Computed values

DFT-r2SCAN gives a thin (101)-oriented layer of Zr2Ge (about 10 Å thick) a work function of 3.37 eV.